First-principles data

fluorinated wurtzite ZnO(10-10) with 11.9 F/nm², ligand transfer F* + CF3COOH → CF3COO* + HF, which hands CF3COO to a top Zn atom (originally bonded to 4 F and 1 O), 1.34 nm² cell | r²SCAN+rVV10 (remark: the saddle may be that of another motion; the surface is metastable, as it has a lower form) | O-Zn separation at the saddle point (bond formed in the reaction): 1.95 Å | H-F separation at the saddle point (bond formed in the reaction): 1.04 Å | interatomic H-O distance in the activated complex (bond cleaved by the reaction): 1.34 Å | r‡(F-Zn), shorter of two cleaved bonds: 2.01 Å | r‡(F-Zn), longer of two cleaved bonds: 4.08 Å | minimum possible magnitude of the TS imaginary frequency: 25 cm⁻¹